Calculated properties

Formula & Method & Theoretical minimum direct energy gap [eV] \\
\hline
stillwellite-type BO5PPb & HSE06 & 6.16 \\